(100) W2Mo5 surface (space group C2/m), t_film = 4.7 Å by DFT (LDA) (remark: doubtful: it includes the strain energy of another functional's geometry) → E_surf 3.89 J/m^2
NbAs (space group I4_1md) by SCAN → theoretical electronic gap between occupied and empty levels 0.000 eV
Y2Sc2Ga3N7 (space group Imm2) by DFT-r2SCAN → mean atomic volume 11.6 Å^3/atom
HfTiV2O8 (space group Pm) by DFT-PBE → mean atomic volume 17.2 Å^3/atom
WMo (space group Imma) by DFT-PBEsol → N(E) within ~0.2 eV of EF 0.521 states/eV per atom, Fermi velocity averaged over the Fermi surface 7.266 10⁵ m/s
PdNiGe (space group P4/nmm), (100) surface, 9.0 Å film by DFT-PBE → N(E) within ~0.2 eV of EF 0.333 states/eV per atom
Cd6S5Te (space group P3m1), neutral missing Cd atom (site 3 of 6), 36-atom host supercell by DFT-PBE (remark: doubtful: the moment doesn't fit the electron count, so bands are partly filled on this k-mesh) → total magnetic moment per cell 1.006 μB, maximum atom-resolved spin moment 0.129 μB
anti-PbCl2-type Cs2Se, neutral H in an interstitial position, 24-atom supercell, Cs-rich conditions by PBE+D3(BJ) (remark: doubtful: it includes the strain energy of another functional's geometry) → defect formation enthalpy ΔHf 1.47 eV
CrMoCN (space group P-6m2) by DFT-PBEsol → N(E) within ~0.2 eV of EF 0.373 states/eV per atom, modulus of rigidity (Hill average) 258.3 GPa, polycrystalline Young's modulus (Hill) 629.0 GPa, elastic constant C11 649.6 GPa, elastic constant C12 189.4 GPa, elastic constant C13 205.4 GPa
Y2Ni2Ge (space group Immm) by DFT-r2SCAN → a 4.123 angstrom, b lattice parameter 5.249 angstrom, lattice parameter c 8.380 angstrom, theoretical density 6.735 g/cm^3, average nearest-neighbor distance 2.641 angstrom, minimum interatomic distance 2.479 angstrom
SiGe3 (space group P3m1) by PET-OMat-S (machine-learned potential) → ΔEf 0.02 eV per atom
marcasite-type FeP2, neutral P-on-Fe antisite defect, 24-atom host supercell by DFT-r2SCAN → average outward displacement of the defect's nearest neighbors 0.101 angstrom, maximum displacement of a host atom from its unrelaxed position 0.134 angstrom